{"compound": "hexagonal Lu3NiGa2Al3", "space_group": "P-62m, No. 189", "method": "HSE06 hybrid DFT", "theoretical band gap [eV]": 0.00}
{"compound": "monoclinic Li5AgSe4", "space_group": "C2/m, No. 12", "method": "DFT-LDA", "theoretical band gap [eV]": 0.00}
{"compound": "tetragonal MgZn2S3", "space_group": "I-4m2, No. 119", "method": "HSE06@PBE", "theoretical band gap [eV]": 3.65}
{"compound": "tetragonal YFeCd5", "space_group": "P4/mmm, No. 123", "system": "(110) biaxial strain, ε = -1.6%", "method": "HSE12", "remark": "not the ground state", "theoretical band gap [eV]": 0.00}
{"compound": "triclinic C17H10FN3O2", "space_group": "P-1, No. 2", "system": "external pressure of 4.5 GPa", "method": "evGW0@r²SCAN", "theoretical band gap [eV]": 3.92}
{"compound": "tetragonal CaC2", "space_group": "I4/mmm, No. 139", "method": "PBEsol+D3", "theoretical band gap [eV]": 1.07}
{"compound": "trigonal MgHg2S3", "space_group": "P-3m1, No. 164", "method": "LAK", "theoretical band gap [eV]": 0.00}
{"compound": "MgVPO6", "space_group": "Cm", "method": "B3PW91", "theoretical band gap [eV]": 4.16}
{"compound": "tetragonal Ti4Mg3", "space_group": "I4/mmm, No. 139", "method": "GAM", "theoretical band gap [eV]": 0.00}
{"compound": "tetragonal MgSn2S2Se", "space_group": "I4mm, No. 107", "method": "M06-2X", "theoretical band gap [eV]": 2.40}
{"compound": "Sr3Li2Zn2As4", "space_group": "P-3m1", "method": "HSE06 hybrid DFT", "theoretical band gap [eV]": 0.80}
{"compound": "trigonal Hf2TiS6", "space_group": "P-31m, No. 162", "method": "rev-vdW-DF2", "theoretical band gap [eV]": 0.44}